Simulation summary

We ran DFT-PBEsol on a single molybdenum adatom at a close-packed step of Rh(100) and found that its distance to the nearest Rh atom (at the step's foot) is 2.41 Å, its Bader charge (at the step's foot) is 0.79 e and its magnitude of its Hirshfeld spin moment (at the step's foot) is 0.00 μB.

When a single Mo adatom on Rh(1 ML, pseudomorphic)/Ir(111) is calculated with r2SCAN+rVV10 (remark: the program warned about an electronic state; the added element's arrangement is assumed), the distance to the nearest Rh atom (at its lowest site) is 2.29 Å, the height above the clean surface's outermost atom (at its lowest site) is 1.63 Å, the Bader charge (at its lowest site) is 0.74 e and the magnitude of its Hirshfeld spin moment (at its lowest site) is 0.00 μB.

We ran DFT-PBEsol on an isolated Rh adatom on 2 ML of pseudomorphic Rh on Ru(0001) (remark: functionals disagree on its spin; the added element's arrangement is assumed) and found that its distance to the nearest Rh atom (at its lowest site) is 2.41 Å, its height above the clean surface's outermost atom (at its lowest site) is 1.75 Å, its Bader charge (at its lowest site) is 0.03 e, its magnitude of its Hirshfeld spin moment (at its lowest site) is 0.00 μB and its energy in the hcp hollow less that in the fcc hollow is -0.166 eV.

When a single Cu adatom on a pseudomorphic Rh monolayer on Cu(111) is calculated with DFT-PBEsol (remark: the added element's arrangement is assumed), the distance to the nearest Rh atom (at the easiest hop's saddle) is 2.40 Å, the height above the clean surface's outermost atom (at the easiest hop's saddle) is 1.96 Å, the Bader charge (at the easiest hop's saddle) is 0.26 e and the magnitude of its Hirshfeld spin moment (at the easiest hop's saddle) is 0.00 μB.